Formula, Space group, System, Method, E_f [eV atom⁻¹], lab value
C (carbon), "P6/mmm, no. 191", -, r2SCAN+rVV10, 0.01, "C (diamond, Fd-3m): formation enthalpy = 1.9 kJ/mol (298 K, calorimetry)"
CaC2-type cerium dicarbide, -, -, r2SCAN, -0.31, "formation enthalpy = -97.1 kJ/mol (tetragonal, 298 K)"
GdNiO2, C2/m, -, r2SCAN+U, -2.39, -
Fe0.5Ti1.5O3, "R-3c, no. 167", random-alloy phase, r2SCAN+U, -2.85, -
PtCu0.75Fe2.25, Pm-3m, random alloy, r2SCAN, -0.15, -
Ni0.25Co0.75Ta2O6, P42/mnm, random alloy, r2SCAN+U, -2.81, -
Fe3B0.5C0.5, "Pnma, no. 62", random-alloy phase, r2SCAN, 0.01, -
Bi2O2Te (bismuth oxytelluride), "I4/mmm, no. 139", -, r2SCAN, -0.95, -
B0.923In0.077P, "F-43m, no. 216", random-alloy phase, r2SCAN, -0.34, -
ordered Ta0.5Nb0.5C, "R-3m, no. 166", -, r2SCAN, -0.67, -
Y6MoO12, "R-3, no. 148", -, r2SCAN, -3.56, -
Be0.75Zn0.25SiN2, "Pna2_1, no. 33", random-alloy phase, r2SCAN, -1.26, -
Pb0.756Sn0.244Se, Fm-3m, random alloy, r2SCAN+rVV10, -0.61, -
Ca0.125Sr0.875SiO3, "P-1, no. 2", random-alloy phase, r2SCAN, -3.25, -
AgGaTe0.2S1.8, "I-42d, no. 122", random-alloy phase, r2SCAN+rVV10, -0.58, -
BiPCl, "C2/m, no. 12", -, r2SCAN+rVV10, -0.55, -
SrGd0.5Y1.5O4, "Pnma, no. 62", random-alloy phase, r2SCAN, -3.60, -
NiAs-type RhBi, P63/mmc, -, r2SCAN, -0.19, -
Sc0.75Mg0.25Ni2Sn, Fm-3m, random alloy, r2SCAN, -0.45, -
Cr0.5Zr0.5B2, P6/mmm, random alloy, r2SCAN, -0.60, -
Ba2Bi2O7, "Imma, no. 74", -, r2SCAN, -1.83, -
ZrNbO4, "I4_1md, no. 109", -, r2SCAN, -3.17, -
UNiGa, "P-62m, no. 189", -, r2SCAN, -0.41, -
SrNb8O14, Pbam, -, r2SCAN, -2.77, -
TlTeF5, "Pnma, no. 62", -, r2SCAN+rVV10, -2.25, -
MnSnI4, C2/m, -, r2SCAN+U+rVV10, -0.67, -
LaCo0.75Ru0.25Si, "P4/nmm, no. 129", random-alloy phase, r2SCAN+rVV10, -0.69, -
Hf0.75Cr0.25O2, "P2_1/c, no. 14", random-alloy phase, r2SCAN, -3.30, -
Sr9Cu2Zn4O14, C2/m, -, r2SCAN, -2.38, -
Rb4Au2BrCl, "P2/m, no. 10", -, r2SCAN+rVV10, -1.13, -
Cu0.75Ag2.25PSe4, Pmn21, random alloy, r2SCAN, -0.16, -
stannite Ag2CdGeSe4, I-42m, -, r2SCAN+rVV10, -0.34, -